DD-RSH-CAM predicts that an arsenic-for-magnesium substitution in tetragonal MgZnSe2 (No. 115) (atomically ordered alloy) has a (0/−) CTL above the VBM of 2.89 eV and a (0/−) CTL below the CBM of 0.86 eV.
DD-r2SCAN predicts that Mg on Si's site next to Si on N's site in beta-Si3N4 (P63/m) (on the N site with 3 Si neighbours at a mean 1.73 Å, net spin 1 μB at charge 0 and 0 μB at charge -1, in a metastable form at charge 0) (remark: it has rearranged away from the named sites) has a (0/−) CTL above the VBM of 4.10 eV and a (0/−) CTL below the CBM of 2.85 eV.
DD-RSH-CAM + a hydrogenic model with r2SCAN's band mass predicts that Br on Se's site in rock-salt PbSe (Fm-3m) (remark: spin-orbit coupling matters here, and is left out; this method missed its lab check) has a (+/0) CTL above the VBM of 0.54 eV and a (+/0) CTL below the CBM of 0.00 eV.
HSE06 hybrid DFT predicts that a substitutional sulfur dopant complexed with a substitutional aluminum dopant in diamond-cubic Ge (No. 227) (net spin moment: 1 μB for charge 0, 0 μB for charge -1) (remark: it has rearranged away from the named sites) has a (0/−) CTL above the VBM of 0.61 eV and a (0/−) CTL below the CBM of 0.18 eV.
HSE06 hybrid DFT predicts that a carbon vacancy complexed with a substitutional tin dopant in diamond (C) (net spin moment: 1 μB for charge -1, 0 μB for charge -2) has a (−/2−) CTL above the VBM of 3.09 eV and a (−/2−) CTL below the CBM of 2.20 eV.
HSE06 on r2SCAN geometries predicts that a single interstitial Rh atom in a-GeSe2 (most stable site in each amorphous cell, cell-averaged) (remark: not checked against measurements; a learned potential made the glass; the guest binds to a flaw of the glass in some cells; an electronic state is unsure) has a (+/0) CTL above the VBM of 0.91 eV and a (0/−) CTL above the VBM of 1.04 eV.
HSE06 hybrid DFT gives a molybdenum-for-zirconium substitution in monoclinic ZrO2 (No. 14) (charge-state-specific ground-state geometry) (remark: not checked against measurements) a (2+/+) CTL above the VBM of 2.10 eV, a rate of change with pressure of ET − EV for the (+2/+1) level of -4 meV/GPa and a pressure coefficient of EC − ε(+2/+1) of 1 meV/GPa.
HSE06 hybrid DFT gives amorphous gallium zinc oxide (1:2 Ga:Zn) with one O replaced by N (parent site O, CN = 4: Ga (1.85 Å), Zn (2.01, 2.01, 2.10 Å)) (remark: a learned potential made the glass; not checked against measurements, and a related check on crystals missed; one site in one model; may include the glass's own relaxation) a (+/−) CTL above the VBM of 1.19 eV.
HISS gives a titanium-for-lanthanum substitution in hexagonal La2O3 (No. 164) (spin state with total moment 1 μB for defect charge 0 and 0 μB for defect charge -1, metastable form of the defect at charge -1) (remark: a lower electronic state was found; the host itself traps this carrier about as well; this method missed its lab check) a (0/−) CTL above the VBM of 5.71 eV and a (0/−) CTL below the CBM of 0.19 eV.
G₀W₀@r2SCAN + r2SCAN relaxation energies predicts that a nickel-for-niobium substitution in ferroelectric LiNbO3 (remark: less sure for a partly filled d or f shell; the host's gap is unsure; not converged with the cell's size; not checked against measurements) has a (2+/+) CTL above the VBM of 1.27 eV and a (+/−) CTL above the VBM of 1.52 eV.
HSE06 hybrid DFT predicts that a bismuth-for-gallium substitution in tetragonal GaAlSb2 (No. 115) (atomically ordered alloy) (remark: spin-orbit coupling matters here, and is left out) has a (+/0) CTL above the VBM of 0.49 eV and a (+/0) CTL below the CBM of 0.61 eV.
r2SCAN meta-GGA predicts that a manganese-for-boron substitution in cubic BAs (No. 216) (net spin moment: 4 μB for charge 0, 5 μB for charge -1) (remark: this method missed its lab check) has a (0/−) CTL above the VBM of 0.47 eV and a (0/−) CTL below the CBM of 0.90 eV.
DD-r2SCAN gives Li on Ga's site next to Si on Ga's site in β-Ga2O3 (C2/m) (in its lowest form at each charge) (remark: its two charges lie on unlike sites or axes; not checked against measurements) a (0/−) CTL above the VBM of 2.11 eV, a rate of change with pressure of ET − EV for the (0/-1) level of 7 meV/GPa and a pressure coefficient of EC − ε(0/-1) of 38 meV/GPa.
r2SCAN with HSE06 band edges + a polaron self-interaction correction gives a cadmium-for-germanium substitution in tetragonal GeO2 (remark: may be too deep; the host's gap may be too narrow) a (−/2−) CTL above the VBM of 1.96 eV and a (−/2−) CTL below the CBM of 1.79 eV.
r2SCAN with HSE06 band edges gives a fluorine-for-arsenic substitution in cubic Ga7AlAs8 (No. 216) (ordered alloy, 16e, local environment 1Al+3Ga, average bond 2.45 Å) (remark: spin-orbit coupling matters here, and is left out) a (2+/0) CTL above the VBM of 0.56 eV and a (2+/0) CTL below the CBM of 0.92 eV.
DD-r2SCAN predicts that a nitrogen-for-oxygen substitution complexed with a hafnium-for-yttrium substitution in bixbyite Y2O3 (charge-state-specific ground-state geometry) (remark: its two charges lie on unlike sites or axes; not checked against measurements) has a (+/0) CTL above the VBM of 2.88 eV, a rate of change with pressure of ET − EV for the (+1/0) level of -4 meV/GPa and a pressure coefficient of EC − ε(+1/0) of 33 meV/GPa.
rev-vdW-DF2 predicts that interstitial nickel within the layer of free-standing single-layer 1T-SnS2 (remark: the same atoms are lower as another defect; a charge between them is left out, and may be lower; such values missed their lab check) has a (2+/0) CTL above the VBM of 0.00 eV and a (2+/0) CTL below the CBM of 1.49 eV.
HSE06 hybrid DFT predicts that a tin-for-selenium substitution in orthorhombic GeSe has a (2+/0) CTL above the VBM of 0.32 eV and a (2+/0) CTL below the CBM of 1.04 eV.
r2SCAN+rVV10 with HSE06 band edges predicts that a nickel-for-arsenic substitution in monoclinic As2Se3 (No. 14) (occupying 4e with 3 Se neighbours at an average 2.42 Å) (remark: less sure for a partly filled d or f shell; a charge may not be stable; this method missed its lab check) has a (−/3−) CTL above the VBM of 1.90 eV and a (−/3−) CTL below the CBM of 0.10 eV.
DD-r2SCAN predicts that a carbon-for-oxygen substitution in HfZrO4 (No. 7) (1Hf+2Zr-coordinated O site (mean 2.11 Å), net spin polarization 1 μB in the +1 charge state and 0 μB in the 0 charge state, +1 state taken in its metastable configuration) (remark: one charge is never the lowest (negative U)) has a (+/0) CTL above the VBM of 3.44 eV and a (+/0) CTL below the CBM of 2.90 eV.
r2SCAN+rVV10 with HSE06 band edges predicts that a tungsten-for-germanium substitution in triclinic Ge4Se3S (No. 2) (ordered alloy, Wyckoff position 2i with 1 S and 2 Se neighbors at an average distance of 2.53 Å) (remark: spin-orbit coupling matters here, and is left out; less sure for a partly filled d or f shell) has a (−/2−) CTL above the VBM of 1.15 eV and a (−/2−) CTL below the CBM of 0.31 eV.
HSE06 hybrid DFT gives C on Si's site next to Ge on Si's site in alpha-quartz SiO2 (P3221) (net spin 0 μB at charge 0 and 1 μB at charge -1) (remark: one charge is never the lowest (negative U)) a (0/−) CTL above the VBM of 6.73 eV and a (0/−) CTL below the CBM of 1.09 eV.
r2SCAN meta-GGA predicts that a single interstitial Ir atom in a-GeS2 (most stable site in each amorphous cell, cell-averaged) (remark: not checked against measurements; a learned potential made the glass; the guest binds to a flaw of the glass in some cells) has a (+/0) CTL above the VBM of 0.33 eV and a (0/−) CTL above the VBM of 0.66 eV.
DD-r2SCAN predicts that a scandium-for-aluminum substitution in rhombohedral LaAlO3 (No. 167) (charge-state-specific ground-state geometry) (remark: not checked against measurements) has a (+/0) CTL above the VBM of 0.52 eV.